## ordered Ga0.6Al0.4P0.6Sb0.4 [No. 160], lattice parameters set to Ga3Al2As3Sb2 values
DFT-PBEsol results
remark: doubtful
density of states within about 0.2 eV of the Fermi energy: 0.035 states/eV per atom